HSE06 on r²SCAN geometries run on β-Ga2O3 (C2/m) with substitutional H_O at a concentration of 3.2×10²¹ cm⁻³ (5.56% of O sites), periodic array of neutral dopants, site beside 3 Ga (1 of them tetrahedral), at the undoped r2SCAN lattice, site symmetry m, no spin-orbit coupling (remark: not checked against measurements) finished: calculated forbidden energy gap of the dopant-free host = 4.151 eV
HSE06 on r²SCAN geometries run on Ga-substituted 4H-SiC (P63mc, 6.25% of C atoms replaced, dopant density 3.0×10²¹ cm⁻³), periodic array of neutral dopants, site beside 4 Si (hexagonal), at the undoped r2SCAN lattice, site symmetry 3m, no spin-orbit coupling (remark: not checked against measurements) finished: calculated forbidden energy gap of the dopant-free host = 3.137 eV
TASK on r²SCAN+rVV10 geometries run on niobium-doped 2H-MoTe2 (P63/mmc) at a doping concentration of 1.6×10²¹ cm⁻³ (12.5% of Mo sites), bulk layered crystal, periodic array of neutral dopants, at the undoped r2SCAN+rVV10 lattice, no spin-orbit coupling (remark: not checked against measurements) finished: calculated forbidden energy gap of the dopant-free host = 1.085 eV
TASK on r²SCAN geometries run on Se-doped ZnO (P63mc, 2.78% of O sites substituted, 1.2×10²¹ cm⁻³), periodic array of neutral dopants, at the undoped r2SCAN lattice, no spin-orbit coupling (remark: not checked against measurements) finished: calculated forbidden energy gap of the dopant-free host = 2.069 eV, calculated eigenvalue gap between occupied and empty bands of the doped system on the k-mesh used = 1.935 eV
HSE06 on r²SCAN geometries run on Te-substituted 4H-SiC (P63mc, 2.08% of Si atoms replaced, dopant density 1.0×10²¹ cm⁻³), periodic array of neutral dopants, site beside 4 C (hexagonal), at the undoped r2SCAN lattice, site symmetry 3m, no spin-orbit coupling (remark: not checked against measurements) finished: calculated forbidden energy gap of the dopant-free host = 3.136 eV
HSE06 on r²SCAN geometries run on InGaZnO4 (R3m) with W on 25% of the Ga sites (3.1×10²¹ cm⁻³), crystal with Ga and Zn in separate layers, periodic array of neutral dopants, at the undoped r2SCAN lattice, site symmetry m, no spin-orbit coupling (remark: not checked against measurements) finished: calculated forbidden energy gap of the dopant-free host = 2.996 eV
TASK on r²SCAN geometries run on InP (F-43m) with Si replacing 1.56% of the P atoms (3.1×10²⁰ cm⁻³), periodic array of neutral dopants, at the undoped r2SCAN+rVV10 lattice, no spin-orbit coupling (remark: not checked against measurements) finished: calculated forbidden energy gap of the dopant-free host = 1.814 eV
LAK on r²SCAN geometries run on N-substituted 3C-SiC (F-43m) at a doping level of 1.8×10²¹ atoms/cm³ (3.7% of C lattice positions), periodic array of neutral dopants, at the undoped r2SCAN lattice, no spin-orbit coupling (remark: not checked against measurements) finished: calculated forbidden energy gap of the dopant-free host = 2.132 eV
LAK on r²SCAN geometries run on InGaZnO4 (R3m) with Nb on 25% of the Ga sites (3.1×10²¹ cm⁻³), crystal with Ga and Zn in separate layers, periodic array of neutral dopants, at the undoped r2SCAN lattice, site symmetry m, no spin-orbit coupling (remark: not checked against measurements) finished: calculated forbidden energy gap of the dopant-free host = 1.981 eV
DFT (r2SCAN) run on SiGe (F-43m) with N replacing 0.926% of the Si atoms (2.2×10²⁰ cm⁻³), ordered alloy, periodic array of neutral dopants, at the undoped r2SCAN lattice, no spin-orbit coupling (remark: not checked against measurements) finished: calculated forbidden energy gap of the dopant-free host = 0.774 eV
TASK on r²SCAN geometries run on InGaZnO4 (R3m) with Hf on 6.25% of the In sites (7.7×10²⁰ cm⁻³), crystal with Ga and Zn in separate layers, periodic array of neutral dopants, at the undoped r2SCAN lattice, site symmetry 3m, no spin-orbit coupling (remark: not checked against measurements) finished: calculated forbidden energy gap of the dopant-free host = 2.672 eV
TASK on r²SCAN geometries run on B-substituted 4H-SiC (P63mc, 2.78% of C atoms replaced, dopant density 1.3×10²¹ cm⁻³), periodic array of neutral dopants, site beside 4 Si (quasi-cubic), at the undoped r2SCAN lattice, site symmetry 3m, no spin-orbit coupling (remark: not checked against measurements) finished: calculated forbidden energy gap of the dopant-free host = 2.955 eV
TASK on r²SCAN geometries run on GaAs (F-43m) with Be on 3.12% of the Ga sites (6.9×10²⁰ cm⁻³), periodic array of neutral dopants, at the undoped r2SCAN lattice, no spin-orbit coupling (remark: not checked against measurements) finished: calculated forbidden energy gap of the dopant-free host = 1.550 eV
HSE06 on r²SCAN geometries run on 0.781 at.% Te-substituted Ge (Fd-3m, impurity density 3.4×10²⁰ cm⁻³), periodic array of neutral dopants, at the undoped r2SCAN lattice, no spin-orbit coupling, conduction band edge taken at L (remark: not checked against measurements; the band edge that is followed isn't the host's outermost in this method) finished: calculated forbidden energy gap of the dopant-free host = 0.736 eV
LAK on r²SCAN geometries run on 4H-SiC (space group P6₃mc) with 0.781% of the C atoms replaced by P (3.8×10²⁰ cm⁻³), periodic array of neutral dopants, site beside 4 Si (quasi-cubic), at the undoped r2SCAN lattice, site symmetry 3m, no spin-orbit coupling (remark: not checked against measurements) finished: calculated forbidden energy gap of the dopant-free host = 3.008 eV
LAK on r²SCAN geometries run on SiGe (F-43m) with In replacing 3.7% of the Si atoms (8.7×10²⁰ cm⁻³), ordered alloy, periodic array of neutral dopants, at the undoped r2SCAN lattice, no spin-orbit coupling (remark: not checked against measurements) finished: calculated forbidden energy gap of the dopant-free host = 1.111 eV